{"compound": "Ta4Nb4Mo", "space_group": "I4/mmm", "method": "r2SCAN meta-GGA", "bulk modulus B [GPa]": 197}
{"compound": "AgSiTeO6", "space_group": "C2/c", "method": "r2SCAN meta-GGA", "bulk modulus B [GPa]": 127}
{"compound": "Ca2Ir2Ga", "space_group": "C2/c", "method": "r2SCAN meta-GGA", "bulk modulus B [GPa]": 93}
{"compound": "BaMg2Al2", "space_group": "I4/mmm", "method": "r2SCAN meta-GGA", "bulk modulus B [GPa]": 39}
{"compound": "Co8Ge", "space_group": "I4/mmm", "method": "r2SCAN meta-GGA", "bulk modulus B [GPa]": 191}
{"compound": "CaHfPd6", "space_group": "P4/mmm", "method": "r2SCAN meta-GGA", "bulk modulus B [GPa]": 138}
{"compound": "CaRu2SiC", "space_group": "Cmcm", "method": "r2SCAN meta-GGA", "bulk modulus B [GPa]": 168}
{"compound": "PrVO4", "space_group": "P21/c", "method": "r2SCAN meta-GGA", "bulk modulus B [GPa]": 111}
{"compound": "Cu2NiPS4", "space_group": "I-4", "method": "r2SCAN meta-GGA", "bulk modulus B [GPa]": 88}
{"compound": "Ti3MoMn2", "space_group": "P4/mmm", "method": "r2SCAN meta-GGA", "bulk modulus B [GPa]": 101}
{"compound": "NbMnGaC", "space_group": "P-3m1", "method": "r2SCAN meta-GGA", "bulk modulus B [GPa]": 164}
{"compound": "Ca4MgZn5", "space_group": "P4/mmm", "method": "r2SCAN meta-GGA", "bulk modulus B [GPa]": 39}
{"compound": "Ba4Al3Si5", "space_group": "P-6m2", "method": "r2SCAN meta-GGA", "bulk modulus B [GPa]": 51}
{"compound": "BaPd", "space_group": "P63/mmc", "method": "r2SCAN meta-GGA", "bulk modulus B [GPa]": 41}
{"compound": "Y6P2Te3S", "space_group": "C2/m", "method": "r²SCAN+rVV10", "bulk modulus B [GPa]": 79}
{"compound": "HfNb2Fe", "space_group": "Cmcm", "method": "r2SCAN meta-GGA", "bulk modulus B [GPa]": 153}
{"compound": "Ti2FeNiBi2", "space_group": "I-42d", "method": "r2SCAN meta-GGA", "bulk modulus B [GPa]": 95}
{"compound": "Ca3Sn2S7", "space_group": "P63", "method": "r²SCAN+rVV10", "bulk modulus B [GPa]": 47}
{"compound": "Ti2NiSi2", "space_group": "C2/m", "method": "r2SCAN meta-GGA", "bulk modulus B [GPa]": 171}
{"compound": "PtCu12Au3", "space_group": "P4/mmm", "method": "r2SCAN meta-GGA", "bulk modulus B [GPa]": 169}
{"compound": "Zn2GeSiAs4", "space_group": "I-4", "method": "r2SCAN meta-GGA", "bulk modulus B [GPa]": 73}
{"compound": "K2Ca4USi4O16", "space_group": "P-1", "method": "r2SCAN meta-GGA", "bulk modulus B [GPa]": 76}
{"compound": "CuNi2Ti3(PO4)6", "space_group": "P1", "method": "r²SCAN+U", "bulk modulus B [GPa]": 139}
{"compound": "Ti4MoC4", "space_group": "I4/m", "method": "r2SCAN meta-GGA", "bulk modulus B [GPa]": 230}